DFT results

When the magnesium silver gallium selenide Mg₂AgGaSe₄ [I4̄2m] is calculated with r2SCAN meta-GGA, the polycrystalline shear modulus in the Voigt-Reuss-Hill approximation is 17.71 GPa, the polycrystalline Young's modulus (Hill) is 47.80 GPa, the elastic stiffness constant C11 is 69.33 GPa, the elastic stiffness constant C12 is 46.33 GPa, the elastic stiffness constant C13 is 45.71 GPa and the elastic stiffness constant C33 is 62.58 GPa.
When the (001) surface of α-NaVO3 [C2/c] (11.1 Å film) is calculated with WC, the ionization potential (IP) is 6.78 eV.
When neutral interstitial hydrogen (Hᵢ) in silver vanadium fluoride AgVF₆ [C2/m] (calculated in a cell of 32 atoms) is calculated with GGA-PBEsol, the largest atomic shift in the host crystal is 0.700 Å.
We ran r2SCAN meta-GGA on intermetallic MoRh₈ [I4/mmm] and found that its ΔHf is -0.14 eV per atom.